HfO2(001) (monoclinic, clean surface), surface Hf atom (bonded to 6 O; 0.9 Å below the adsorbate-free surface's top heavy atom) beside reacted HCl (split into Cl (on Hf) and H (on O)), coverage 0.95 per nm² by PBEsol ΔSCF on r²SCAN+rVV10 geometries (remark: its lab check passed, but had no case like this; the surface is metastable, as it has a lower form; its calibration, in a metal, may not carry over; other products may be lower; less sure for a transition metal in a compound) → Hf 4f7/2 XPS peak position on a binding-energy scale zeroed at the adsorbate-free surface's vacuum level and calibrated with one measured line 21.81 eV